crystal  system  method  remark  d(Gd–Si) for the nearest Si atom among the neighbours of Gd and of its original site [Å]  k_stretch(Gd–Si) for the Si closest to Gd among those adjacent to it or to its initial site [eV/Å²]  interatomic distance from Gd to its 2nd nearest Si among the neighbours of Gd and of its original site [Å]  spring constant for stretching between gadolinium and the 2nd closest silicon atom adjacent to it or to its initial position [eV/Å²]  d(Gd–C) for the nearest C atom among the neighbours of Gd and of its original site [Å]  k_stretch(Gd–C) for the C closest to Gd among those adjacent to it or to its initial site [eV/Å²]
4H-SiC  Gd on the C site, 4H, C(k) site, q = +2, 1 unpaired e⁻, off-center Gd  PBEsol  from a small supercell, whose images affect the defect strongly; rough, as its distortion may be an artifact of one k-point  2.37  15.2  2.39  17.0  2.44  5.9